Simulation summary

1. Fe3Au8 (space group C2/m), no spin: r²SCAN energy relative to the ferromagnetic start 1963 meV per Fe atom
2. FeTaTe3 (space group P21/m), no spin: r2SCAN+D3(BJ) (remark: doubtful: it includes the strain energy of another functional's geometry) energy relative to the ferromagnetic start 742.6 meV per Fe atom
3. Fe2Pd12ZnHg (space group I4/mmm), spins alternating (101) planes: SOGGA11 (remark: doubtful: it includes the strain energy of another functional's geometry) energy relative to the ferromagnetic start 132.9 meV per Fe atom
4. Fe6InGaB (space group P-6), no spin: AM05 (remark: doubtful: it includes the strain energy of another functional's geometry) energy relative to the ferromagnetic start 310.1 meV per Fe atom
5. rhombohedral ScBiFe2O6 (space group R3), treated as non-magnetic: rVV10+U (remark: doubtful: it includes the strain energy of another functional's geometry) energy relative to the ferromagnetic start 2052 meV per Fe atom
6. Y2FeC2 (space group C2/m), no spin: RPA@PBEsol (remark: doubtful: it includes the strain energy of another functional's geometry) energy relative to the ferromagnetic start -0.17 meV per Fe atom
7. rhombohedral CdFeC2O6 (space group R-3), alternating spin-up and spin-down (10-10) planes: r²SCAN (remark: doubtful: the cells may be in different spin or electronic states, so their differences needn't come from the stated change) energy relative to the ferromagnetic start -282.6 meV per Fe atom
8. hexagonal Fe6AlGe (space group P-6m2), alternating spin-up and spin-down (0001) planes: HSE06 (remark: doubtful: it includes the strain energy of another functional's geometry) energy relative to the ferromagnetic start 348.0 meV per Fe atom
9. orthorhombic La2FePdGe4 (space group Amm2), treated as non-magnetic: LDA (VWN) (remark: doubtful: it includes the strain energy of another functional's geometry) energy relative to the ferromagnetic start -216.2 meV per Fe atom
10. rhombohedral Fe3Zn (space group R-3m), treated as non-magnetic: MS-PBEl (remark: doubtful: it includes the strain energy of another functional's geometry) energy relative to the ferromagnetic start 376.6 meV per Fe atom
11. trigonal FeGa2S4, alternating spin-up and spin-down (0001) planes: SOGGA11 (remark: doubtful: it includes the strain energy of another functional's geometry) energy relative to the ferromagnetic start 0.49 meV per Fe atom